Computed values

We ran PBE+D4 on a 2D form of Bi2Te2S (biaxial in-plane strain ε = +1%) and found that its conduction-band effective mass is 0.09 m0. We ran LDA+U on TiGeO4 (Pmn2_1) and found that its conduction-band effective mass is 0.58 m0.